Calculated properties

With HSE06 ΔSCF, we obtain for the mean line of the regular O atoms inside the amorphous Al2O3 in a stack of amorphous Al₂O₃ with an orthorhombic HfO₂(100) overlayer (remark: one small model of the interface; the band offset between the layers probably has the wrong sign) a core-level O 1s binding energy (from the valence band maximum of orthorhombic HfO2, calibrated to one measured line) of 528.06 eV. With RPBE at r2SCAN's lattice, we obtain for the Oᵢ–Te_Si pair in diamond cubic Si [Fd3̄m] (charge 0, Cs symmetry, local vibrational mode: the highest of 2, an asymmetric Si-O-Si stretch) an ω_harm (64-site cell, 1 k-point) of 1048 cm⁻¹. With r2SCAN+rVV10, we obtain for a 3-atom Pt cluster on TiN(111), with a full layer of O in the places of the next N (lowest flat-lying form) (remark: an idealized termination) a minimum intra-cluster Pt-Pt bond length of 2.44 Å, a nearest-neighbor distance to a surface O atom of 2.01 Å, a Q_Bader of the cluster of 0.39 e, a cluster-projected net spin moment, Hirshfeld scheme of 1.7 μ_B and an energy to detach the cluster from the support with its shape held frozen (positive if bound) of 2.09 eV. Calculations on the Si(NH₂)₃-NH₂ + HCl reaction in water (Si–N bond breaking, silicon nitride cluster model) (microsolvated by 3 additional H2O, c(preassociated etchant) = 1 mol/L, direct path without an adduct) with r2SCAN-D4/SMD//B3LYP-D4 (remark: this method missed its lab check; the change with temperature is unreliable; a lower path may exist; ωB97M-V's Si-N barriers are far below those from measured etch rates) yield a per-bond log10 TST rate (rate in s⁻¹) for 1 M preassociated etchant at T = 80 °C of 4.9. With LAK on r2SCAN geometries, we obtain for interstitial H (charge 0; with a neutral H atom or a hole on O) in a-GaZnO (Ga:Zn = 1:1) (remark: not checked against measurements; a learned potential made the glass; such forms are almost never the stable ones; some sites aren't minima in HSE06; some sites ionize in HSE06) a mean overall electron spin resonance rms line width due to In, Ga and H hyperfine structure across 8 sites of 14.3 mT, an rms width of the whole ESR spectrum from In, Ga and H hyperfine splittings (smallest of 8 sites) of 12.5 mT, a largest overall EPR linewidth (standard deviation) from In, Ga and H hyperfine interactions across 8 sites of 19.4 mT and a SD (1σ) of the rms width of the whole EPR hyperfine pattern (In, Ga and H nuclei, 8 sites) of 2.4 mT. With transition-state theory on optB88-vdW//r2SCAN+rVV10, we obtain for the reaction Ru(PhEt)(Et-chd) → Ru(PhEt)* + Et-chd (Ru(PhEt)(Et-chd) = (1-ethyl-1,4-cyclohexadiene)(ethylbenzene)ruthenium) at a full inhibitor layer of butanal (bound by butanal → C4H8O*; 0.9 per nm²) on NH₂/NH-terminated amorphous Si₃N₄ (4.3 NH₂/nm², 4.3 NH/nm²) (1.16 nm² supercell, gas pressure 10 Pa) (remark: not checked against measurements; from a constrained structure, not a true saddle; its edge-sharing tetrahedra may be unusually reactive; one patch of a glass that a learned potential made; the slab has a lower form; with estimated vibrations) an Arrhenius activation energy E_a with the adsorbed state as initial state, T = 250 °C of 1.60 eV, a log10[k(250 °C)/s⁻¹] for the adsorbed precursor state reacting of 0.6 and a log10 of the reaction probability per impingement at T = 250 °C of -14.7. With LAK on r2SCAN geometries, we obtain for an O atom (bonded to 1 Ga and 3 Zn; to 1 In, 1 Ga and 2 Zn without the defect; 3.33 Å from the defect) at interstitial H (charge +1; as a hydroxyl; nearest metals Ga at 2.3 Å, Zn at 2.5 Å, In at 2.6 Å, In at 2.9 Å and Ga at 2.9 Å) in amorphous indium gallium zinc oxide with an atomic ratio of In:Ga:Zn = 1:3:6 (remark: such values missed their lab check; a learned potential made the glass) a ¹⁷O quadrupolar coupling constant C_Q of -2.63 MHz. With r²SCAN, we obtain for the V_Si–Ga_Si pair in zinc blende SiGe (atomically ordered alloy, net magnetization 1 μB/cell (q = -2), 0 μB/cell (q = -3)) (remark: the same atoms are lower as another defect; the pair isn't bound at some charges; one charge would lose its carrier to a band; such energies were too low in their lab check) a photon energy of vertical emission on hole capture at charge -3, if radiative of 0.75 eV. Calculations on wurtzite AlN with La on 4.17% of the cation sites (stress-free, one quasi-random Al46La2N48 cell, uniform polarization reversal through the layered hexagonal structure) with r2SCAN+rVV10 (remark: not checked against measurements) yield a ΔE_sw (switching barrier) of 268.0 meV per formula unit, an energy difference between the reversed and initial states at fixed dopant positions of 0.0 meV per formula unit and a P_s along c (ΔP/2) of 131.6 μC cm⁻². Calculations on anatase TiO2 with 1 Sc for Ti and 1 interstitial Li in 8 formula units (lowest arrangement found, stress-free, space group P1) with r2SCAN+rVV10 (remark: not checked against measurements; functionals give different space groups) yield a mean bond distance around Ti of 1.949 Å, a shortest nearest-neighbour bond length at Ti sites of 1.876 Å, an effective coordination number of Ti of 5.9, a maximum deviation of titanium from its ideal crystallographic position of 0.06 Å, a mean bond distance around Sc of 2.065 Å and a shortest nearest-neighbour bond length at Sc sites of 2.035 Å. Calculations on a free-standing (110) film of 10 cation layers cut from zinc blende (F-43m) AlN (2×2 slab with H₂O adsorbed on both sides, 5 per 54 Å² on each, indexed to a 4.4 × 4.4 × 4.4 Å cell) with one-shot HSE06 on r2SCAN+rVV10 orbitals and geometries (remark: this method missed its lab check; sensitive to the arrangement of H; the k-mesh can miss a band edge) yield a bulk-referenced ionization potential (average of the two surfaces) of 7.20 eV. Calculations on the H-transfer step from adsorbed CHCH₂OH to the Co(0001) surface, CHCH₂OH* → CCH₂OH* + H* with optB88-vdW//rev-vdW-DF2 (remark: not checked against measurements) yield a surface reaction energy ΔE, each adsorbate in its own cell of -0.33 eV.